[ωB97X-D3(BJ)] the gas-phase abstraction TaCl5 + CH3 → TaCl4 + CH3Cl: distance between the Ta and Cl atoms of the reacting bond in the first reactant = 2.27 Å, Mayer bond index for the Ta-Cl bond that reacts in the first reactant = 1.22, Hirshfeld atomic charge on tantalum in reactant 1 = 0.61 e
[ωB97X-D3(BJ)] TaCl₄ + HCl abstraction channel of the gas-phase H + TaCl₅ reaction: distance between the Ta and Cl atoms of the reacting bond in the first reactant = 2.27 Å, Mayer bond index for the Ta-Cl bond that reacts in the first reactant = 1.22, Hirshfeld atomic charge on tantalum in reactant 1 = 0.61 e
[ωB97X-D3(BJ)] gaseous TaClBr2, name: dibromochlorotantalum (remark: a ground state's spin is unsure): R_Ta–Cl = 2.266 Å, distance from the tantalum centre to a ligand bromine atom = 2.430 Å, Br-Ta-Br bond angle = 111 °, smallest Br–Ta–Cl bond angle = 124 °, largest angle subtended at Ta by Br and Cl = 125 °